Simulation summary

Crystal  Space group  Case  Functional  Result
MgLaYAl  F-43m, No. 216  -  r²SCAN  density of states N(E) averaged over approximately E_F ± 0.2 eV 0.599 states/eV per atom; average v_F 3.223 10⁵ m/s; polarization-averaged intraband plasma energy 2.504 eV; orientation-averaged ρλ product 26.03 10⁻¹⁶ Ω m²
orthorhombic tridymite (SiO₂)  C222₁, No. 20  (001) plane strained biaxially by -1%  non-SCC DFTB (tight binding)  E(ε) − E(0) 0.627 meV atom⁻¹; average of the two in-plane principal stresses (tension taken as positive) -0.720 GPa
Rh₃Pt  I4/mmm, No. 139  -  TM  formation enthalpy -0.02 eV/atom
CuPb₂P₃  Imm2, No. 44  -  AM05  formation enthalpy 0.21 eV/atom